DFT results

* monoclinic hafnium(IV) oxide, (Va<sub>O</sub>–Ba<sub>Hf</sub>) defect complex, energetically preferred configuration in each charge state: HSE06 (remark: not checked against measurements) formation energy change ΔE<sub>form</sub> of the defect in charge state 0 for a -1.5% hydrostatic change in cell volume 164 meV, formation energy change ΔE<sub>form</sub> of the defect in charge state 0 for a +1.5% hydrostatic change in cell volume -198 meV, strain-induced shift in formation energy under -2% in-plane biaxial strain on (001), charge state q = 0 402 meV, strain-induced shift in formation energy under +2% in-plane biaxial strain on (001), charge state q = 0 -451 meV, strain-induced shift in formation energy for charge state q = 0, uniaxial stress along [100], ε = -1% 2 meV, strain-induced shift in formation energy for charge state q = 0, uniaxial stress along [100], ε = +1% -24 meV